Calculated properties

We ran PBEsol on the (110) surface of Ag$_{4}$Au$_{4}$Sn (I4/mmm) (6.3 Å film) and found that its surface energy per unit area is 1.2 J m-2.

We ran MACE-MPA-0 (machine-learned potential) on GeMo$_{4}$Si$_{3}$Zr$_{4}$ (Pm) and found that its VRH shear modulus G is 102.7 GPa, its polycrystalline Young's modulus (Hill) is 260.2 GPa, its highest zone-center phonon frequency of the computed cell is 359.3 1/cm, its mixing energy relative to ZrMoSi and ZrMoGe in the Pnma structure is -0.471 meV/atom, its VRH Poisson's ratio is 0.267 and its longitudinal wave speed c$_{L}$ in a polycrystal is 6.648 km s⁻¹.

We ran PBEsol on the (10$\bar{1}$0) surface of IrLa$_{3}$Pd$_{2}$Sn$_{3}$ (P$\bar{6}$2m) (6.5 Å film) and found that its work function φ is 2.7 eV.

We ran optPBE-vdW on Mg on the In site in InTi$_{2}$ (Cmcm) (1 in 12) and found that its N(E) within ~0.4 eV of E$_{F}$ is 1.193 states/eV per atom.